First-principles data

## orthorhombic Al6Re in #63, 0.2 at.% Re-rich
PBEsol + transition-state theory with r2SCAN vibrations results
remark: the same calculation in r2SCAN missed its lab check on diffusion in compounds; a lower path may exist
-d ln D/d(1/k_BT) at 300 °C, D being the net-transport (not tracer) diffusivity of Al along b: 1.56 eV
log10 of the mass-transport (non-tracer) diffusion coefficient of Al along the b axis in cm²/s at 100 °C: -23.6
log10 of the mass-transport (non-tracer) diffusion coefficient of Al along the b axis in cm²/s at 300 °C: -16.2
log10 of the mass-transport (non-tracer) diffusion coefficient of Al along the b axis in cm²/s at 400 °C: -14.2